compound, system, theory, remark, apparent activation energy relative to the separated reactants [eV]
a-SiO2 with a surface OH coverage of 4.1 per nm², "reaction O-H* + AlCl3 → O-AlCl2* + HCl, surface cell area 1.45 nm²", r2SCAN+rVV10, this method missed its lab check on barriers; one patch of a glass that a learned potential made; the slab has a lower form, -1.20